Calculated properties

crystal & symmetry & functional & result \\
\hline
elpasolite-type F$_{6}$FeH$_{8}$N$_{2}$Na & - & r²SCAN+U & maximum spin moment within an atomic sphere 4.07 μB \\
Ta3FeRu2 & Cmmm & r²SCAN & maximum spin moment within an atomic sphere 2.20 μB \\
ScGa intermetallic & Cmmm & r²SCAN & maximum spin moment within an atomic sphere 0.23 μB \\
NaFeN & P21/c & r²SCAN & maximum spin moment within an atomic sphere 2.67 μB; energy by which the best altermagnetic configuration is favored over the best non-altermagnetic one -297 meV per magnetic atom \\
Rb3NaOs2O8 & P-3m1 & r²SCAN & maximum spin moment within an atomic sphere 0.65 μB \\
Ca$_{2}$AgIrO$_{6}$ (calcium silver iridium oxide) & P1 & r²SCAN & maximum spin moment within an atomic sphere 0.93 μB \\
Zr$_{6}$VZn$_{5}$ intermetallic & Cmmm & r²SCAN & maximum spin moment within an atomic sphere 2.19 μB \\
CrZrSnO$_{6}$ (chromium zirconium tin oxide) & P4$_{2}$nm & r²SCAN+U & maximum spin moment within an atomic sphere 1.76 μB; energy by which the best altermagnetic configuration is favored over the best non-altermagnetic one -3.5 meV per magnetic atom \\
FeRhIr$_{3}$B$_{3}$ (iron rhodium iridium boride) & Pmmm & r²SCAN & maximum spin moment within an atomic sphere 3.36 μB \\
CuCrZrS$_{4}$ (copper chromium zirconium sulfide) & Cm & r²SCAN & maximum spin moment within an atomic sphere 2.74 μB \\
Rb$_{2}$NpS$_{4}$ (rubidium neptunium sulfide) & I4/mmm & r²SCAN+rVV10 & maximum spin moment within an atomic sphere 1.54 μB \\
YbCuGe (ytterbium copper germanide) & P6$_{3}$/mmc & r²SCAN & maximum spin moment within an atomic sphere 0.37 μB; energy by which the best altermagnetic configuration is favored over the best non-altermagnetic one -0.5 meV per magnetic atom \\
La$_{5}$Fe$_{3}$Al$_{2}$ intermetallic & I2$_{1}$3 & r²SCAN & maximum spin moment within an atomic sphere 2.36 μB \\
VMn$_{3}$Ni$_{12}$ intermetallic & P4/mmm & r²SCAN & maximum spin moment within an atomic sphere 3.61 μB \\
SrCrRuP2 & I-4m2 & r²SCAN & maximum spin moment within an atomic sphere 2.53 μB \\
Cs2URu3O12 & R-3m & r²SCAN & maximum spin moment within an atomic sphere 1.14 μB \\